Q: What does transition-state theory on r2SCAN+rVV10 give for the reaction N-H* + MoO2Cl2 → N-MoO2Cl* + HCl on θ-TaN(0001), with a full layer of NH in the places of the next N (0.89 nm² slab cell, gas phase at 10 Pa) (remark: this method missed its lab check on sticking probabilities; a structure isn't fully relaxed; its electronic state is in doubt; with estimated vibrations)?
A: The log kb (base 10, backward reaction, s⁻¹) at 250 °C is -1.5.

Task: estimate the transition-state theory on optB88-vdW//r2SCAN+rVV10 result for the reaction MoOCl4 → MoOCl3* + Cl* at a full inhibitor layer of butanethiol (bound by BuSH → C4H9S* + ½ H2; 6.1 per nm²) on bare W(110) (1.48 nm² cell, gas at 10 Pa) (remark: not checked against measurements; each molecule is taken to wait as the bound ion; from a constrained structure, not a true saddle; the inhibitors move aside, over an unknown barrier; the top may be a constrained point on the way into the layer; with estimated vibrations).
Answer: log kb (base 10, backward reaction, s⁻¹) at 400 °C 2.9

Task: estimate the transition-state theory on HSE06-D3(BJ)//r2SCAN+rVV10 result for the reaction MoF6 → MoF5(Cl)* + F* (in which the surface's Si-Cl bond parts, with what it took from the surface in brackets) on β-Si3N4(0001) surface with 6.0 Cl atoms and 6.0 NH groups per nm² (1.50 nm² slab cell, gas phase at 10 Pa) (remark: r2SCAN+rVV10 missed its lab check on sticking probabilities; a product has no bond to the surface, and might desorb).
Answer: log kb (base 10, backward reaction, s⁻¹) at 250 °C -10.6

Q: What does transition-state theory on optB88-vdW//r2SCAN+rVV10 give for the reaction C8H17S* → C8H17* + S* at a full inhibitor layer of 1-octanethiol (bound by OctSH → C8H17S* + ½ H2; 5.7 per nm²) on bare Ru(0001) slab (1.57 nm² surface unit cell) (remark: r2SCAN+rVV10 missed its lab check on layers' densities and losses; the products may lie far above their lowest places; with estimated vibrations)?
A: The log kb (base 10, backward reaction, s⁻¹) at 250 °C is 10.0.

Task: estimate the transition-state theory on r2SCAN+rVV10 result for the reaction ZnEt2 → ZnEt* + Et* (ZnEt2 = diethylzinc) at a full inhibitor layer of aniline (bound by aniline → C6H6N* + ½ H2; 4.5 per nm²), less one molecule per cell, on bare TiN(100) (1.78 nm² cell, gas at 10 Pa) (remark: not checked against measurements; with estimated vibrations).
Answer: log kb (base 10, backward reaction, s⁻¹) at 250 °C 8.1

Q: What does transition-state theory on r2SCAN+rVV10 give for the reaction O-H* + MoO2(acac)2 → O-MoO2(acac)* + Hacac (MoO2(acac)2 = bis(acetylacetonato)dioxomolybdenum) at a full inhibitor layer of bis(dimethylamino)dimethylsilane (bound by SiMe2(NMe2)2 + H* → SiC4H12N* + C2H7N; 1.8 per nm²) on amorphous Al2O3 with 7.2 OH/nm² (1.11 nm² slab cell, gas phase at 10 Pa) (remark: not checked against measurements; a higher saddle may lie on the way; an unconfirmed saddle; one patch of a glass that a learned potential made; the slab has a lower form; with estimated vibrations)?
A: The log kb (base 10, backward reaction, s⁻¹) at 250 °C is -1.0 and the log10 of the reactive uptake coefficient at 250 °C is -9.7.

Task: estimate the transition-state theory on r2SCAN+rVV10 result for the reaction MoO2Cl2 → MoO2Cl2* (between the inhibitors) at a full inhibitor layer of octylphosphonic acid (bound by OctPO3H2 → PC8H18O3* + ½ H2; 5.9 per nm²), less one molecule per cell, on bare Mo(110) slab (1.54 nm² slab cell, gas phase at 10 Pa) (remark: not checked against measurements; a product has no bond to the surface, and might desorb; from a constrained structure, not a true saddle; other bonds change too; the reference layer relaxed to a lower form; the top may be a constrained point on the way into the layer; with estimated vibrations).
Answer: log kb (base 10, backward reaction, s⁻¹) at 400 °C -9.9

Q: What does transition-state theory on optB88-vdW//r2SCAN+rVV10 give for the reaction MoOCl4 → MoCl4* + O* on NH2- and H-passivated Si(100)-(2×1) with one of each on every dimer and the NH2 groups lined up on a single side of the row (1.18 nm² slab cell, gas phase at 10 Pa) (remark: r2SCAN+rVV10 missed its lab check on sticking probabilities; with estimated vibrations)?
A: The log kb (base 10, backward reaction, s⁻¹) at 250 °C is -8.0 and the log10 of the reactive uptake coefficient at 250 °C is 0.0.

Q: What does transition-state theory on HSE06-D3(BJ)//r2SCAN+rVV10 give for the reaction O-H* + MoCl5 → O-MoCl4* + HCl on Si0.5Ge0.5(100), with OH on each dimer's Si and H on its Ge, on alternate sides of the row (1.22 nm² cell, gas at 10 Pa) (remark: r2SCAN+rVV10 missed its lab check on sticking probabilities; one random arrangement of the alloy)?
A: The log kb (base 10, backward reaction, s⁻¹) at 250 °C is 10.5 and the log10 of the reactive uptake coefficient at 250 °C is 0.0.

Task: estimate the transition-state theory on rev-vdW-DF2//r2SCAN+rVV10 result for the reaction Hf(NEtMe)4 → HfC12H32N4(H)* (in which the surface's O-H bond parts, with what it took from the surface in brackets; Hf(NEtMe)4 = tetrakis(ethylmethylamido)hafnium) at a full inhibitor layer of trimethoxy(propyl)silane (bound by Si(nPr)(OMe)3 + H* → SiC5H13O2* + CH4O; 2.5 per nm²) on amorphous HfO2 with 6.7 OH/nm² (1.19 nm² slab cell, gas phase at 10 Pa) (remark: not checked against measurements; an unconfirmed saddle; one patch of a glass that a learned potential made; other bonds change too; with estimated vibrations).
Answer: log kb (base 10, backward reaction, s⁻¹) at 250 °C 1.5

Q: What does transition-state theory on rev-vdW-DF2//r2SCAN+rVV10 give for the reaction Hf(NMe2)4 → C8H23HfN4* + H* (by C-H scission; Hf(NMe2)4 = tetrakis(dimethylamido)hafnium) at a full inhibitor layer of acetylacetone (enol) (bound by Hacac → C5H7O2* + H*; 2.6 per nm²) on bare C54-TiSi2(001) slab (1.57 nm² slab cell, gas phase at 10 Pa) (remark: not checked against measurements; other bonds change too; the slab has a lower form; with estimated vibrations)?
A: The log kb (base 10, backward reaction, s⁻¹) at 250 °C is -0.2.

Task: estimate the transition-state theory on r2SCAN+rVV10 result for the reaction HfCp(NMe2)3 → Hf(C5H5)(NMe2)2* + NMe2* (HfCp(NMe2)3 = (cyclopentadienyl)tris(dimethylamido)hafnium) on bare Cu(100) slab (1.01 nm² slab cell, gas phase at 10 Pa) (remark: this method missed its lab check on sticking probabilities; crowded by its periodic images).
Answer: log kb (base 10, backward reaction, s⁻¹) at 250 °C 2.5

Q: What does transition-state theory on rev-vdW-DF2//r2SCAN+rVV10 give for the reaction Ru(dmbd)(CO)3 → Ru(dmbd)(CO)2* + CO* (Ru(dmbd)(CO)3 = tricarbonyl(2,3-dimethylbutadiene)ruthenium) on NiAl(110) (clean surface) (0.92 nm² slab cell, gas phase at 10 Pa) (remark: this method missed its lab check on sticking probabilities; a higher saddle may lie on the way)?
A: The log kb (base 10, backward reaction, s⁻¹) at 250 °C is 5.1.